First-principles data

hexagonal Cu₂Pt₃Y (P6/mmm) | r2SCAN | occupation n_4d per Y atom: 1.9 | normalized first moment of the occupied Y 4d projected density of states about E_F: -3.25 eV | occupation n_5d per Pt atom: 9.1 | normalized first moment of the occupied Pt 5d projected density of states about E_F: -3.43 eV | occupation n_3d per Cu atom: 9.7 | normalized first moment of the occupied Cu 3d projected density of states about E_F: -2.87 eV